rev-vdW-DF2 run on Zr(NEtMe)4 adsorbed on bare Pd(111), coverage 0.61 per nm², intact finished: shortest bond from adsorbate Zr to surface Pd = 2.80 Å